DFT results

We ran r²SCAN on a Zn atom (bonded to 4 O; 3.25 Å from the defect) at an O vacancy (charge 0; the missing O was bonded to 1 In, 1 Ga and 1 Zn; nearest metals Ga at 1.5 Å, Zn at 1.7 Å, In at 2.3 Å, Zn at 3.0 Å and Zn at 3.2 Å) in low-density amorphous structure of InGaZnO4 at 5.24 grams per cubic centimetre (remark: such values missed their lab check; a learned potential made the glass; the structure isn't a minimum in HSE06) and found that its C_Q (e²qQ/h) of ⁶⁷Zn is 20.7 MHz and its quadrupolar asymmetry parameter η_Q is 0.42.